* 4H-SiC(0001), with one H on each top Si atom, after adsorbing 6.1 H per nm², 0.98 nm^2 surface supercell: r²SCAN+rVV10 (remark: a rebuilt layer, which a real surface needn't reach; from a provisional projection; on the hexagonally stacked one of this polytype's two terraces) average Si-C back-bond ICOHP before surface modification (bonds that stay intact, surface Si that receives 1 added H) -7.13 eV, ⟨ICOHP⟩ of intact Si–C backbonds, after modification, surface Si with 1 added H -7.23 eV